First-principles data

Formula  Symmetry  Method  Energy of formation [eV/atom]
Ge1 Pt1 Th1  F-43m  DFT-r2SCAN  -1.08
CaGaSnH  P3m1  r²SCAN+rVV10  -0.48